We ran MACE-MPA-0 (machine-learned potential) on In substituting for Zn (site 1 of 2) in 4H-ZnS in P63mc (1 in 16) and found that its substitution energy is 0.78 eV. We ran PBE on an indium dopant on a silicon site (In_Si) (next to 2 C) in Si2CGe in Pmm2 (sublattice concentration 1/16) and found that its substitution energy is 1.23 eV. We ran LDA on Al substituting for Ga (site 5 of 6) in Ga3As2Bi in P1 (1 in 12) (remark: doubtful: it includes the strain energy of another functional's geometry) and found that its substitution energy is -0.16 eV. When Cd substituting for Hg in CaHgBi in F-43m (1 in 8) is calculated with r2SCAN (remark: doubtful: it includes the strain energy of another functional's geometry), the substitution energy is 0.12 eV. We ran BLYP on a phosphorus dopant on a germanium site (P_Ge) in Si4GeC3 in P-43m (sublattice concentration 1/4) (remark: doubtful: it includes the strain energy of another functional's geometry) and found that its substitution energy is -2.26 eV. When a lead dopant on a scandium site (Pb_Sc) in YSc2InN4 in I4/mmm (sublattice concentration 1/8) is calculated with PET-OMat-S (machine-learned potential), the substitution energy is 6.04 eV. When a gold dopant on an osmium site (Au_Os) in ThOs2Si2 in I4/mmm (sublattice concentration 1/10) is calculated with PBEsol, the substitution energy is 0.55 eV. We ran r2SCAN+SOC on a molybdenum dopant on a zirconium site (Mo_Zr) in Hf2ZrCN2 in I4/mmm (sublattice concentration 1/5) (remark: doubtful: it includes the strain energy of another functional's geometry) and found that its substitution energy is 2.45 eV. We ran PBEsol on a nitrogen dopant on an oxygen site (N_O) (3-fold site) in SnSiO4 in Cmmm (sublattice concentration 1/16) and found that its substitution energy is 4.52 eV. When an iron dopant on a nickel site (Fe_Ni) (9-fold site) in Ni2Al5 in P6_3/mmc (sublattice concentration 1/8) is calculated with r2SCAN, the substitution energy is 0.79 eV. When a zirconium dopant on a titanium site (Zr_Ti) (site 3 of 3) in HfTi3Si3Ge in Pm (sublattice concentration 1/12) is calculated with MACE-MPA-0 (machine-learned potential), the substitution energy is -0.38 eV. We ran PET-OMat-S (machine-learned potential) on a silicon dopant on a nitrogen site (Si_N) in wurtzite H4NF (sublattice concentration 1/6) and found that its substitution energy is 4.78 eV. When a germanium dopant on a silicon site (Ge_Si) in CaF2-type cobalt disilicide (sublattice concentration 1/16) is calculated with revPBE (remark: doubtful: it includes the strain energy of another functional's geometry), the substitution energy is 0.73 eV. When a calcium dopant on a strontium site (Ca_Sr) in SRO in Imma (sublattice concentration 1/6) is calculated with LDA (remark: doubtful: it includes the strain energy of another functional's geometry), the substitution energy is 0.15 eV. When an antimony dopant on an arsenic site (Sb_As) in In2PAs in Pmn2_1 (sublattice concentration 1/8) is calculated with AM05 (remark: doubtful: it includes the strain energy of another functional's geometry), the substitution energy is 0.47 eV. When a bismuth dopant on a magnesium site (Bi_Mg) in spinel magnesium gallate in Fd-3m (sublattice concentration 1/4) is calculated with MACE-MPA-0+D3(BJ) (machine-learned potential), the substitution energy is 5.21 eV.